GFN1-xTB (tight binding) gives SnSi [I-4m2] an alloy formation energy referenced to the I41/amd phases of tin and silicon of 72.40 meV per atom.

GFN1-xTB (tight binding) predicts that ordered Sn$_{0.75}$Si$_{0.25}$ [I$\bar{4}$2d] has an alloy formation energy referenced to the I41/amd phases of tin and silicon of -153.6 meV per atom.